r2SCAN+U predicts that sodium gadolinium tungsten oxide (NaGd2WO6) [C2/m] has a magnetic moment of 0.00 Bohr magnetons per atom.